First-principles data

HF adsorbed on Si(100)-(2×1), with one H on each dimer atom, coverage 0.85 per nm², intact by RPBE-D3//r²SCAN+rVV10 (remark: not checked against measurements) -> binding energy to the surface (negative if bound) -0.15 eV
CH2F2 adsorption complex on OH-covered amorphous HfO2, with 6.7 OH groups/nm², associative (non-dissociative) adsorption at 0.84 nm⁻² by r²SCAN+rVV10 (remark: not checked against measurements; one small patch, and a learned potential made the glass) -> binding energy to the surface (negative if bound) -0.68 eV
CH3C(CH3)NH adsorbed on Mo(110) by optB88-vdW//rev-vdW-DF2 (remark: the same calculation in rev-vdW-DF2 missed its lab check) -> ΔE_ads (negative for stable adsorption) -2.08 eV, formation energy referenced to gas-phase CH4, NH3 and H2 1.00 eV
(3-aminopropyl)triethoxysilane adsorbed on amorphous SiO2 with 4.1 Si-CH3 per nm², associative (non-dissociative) adsorption at 0.69 nm⁻² by HSE06-D3//r²SCAN+rVV10 (remark: not checked against measurements; one small patch, and a learned potential made the glass) -> binding energy to the surface (negative if bound) -1.01 eV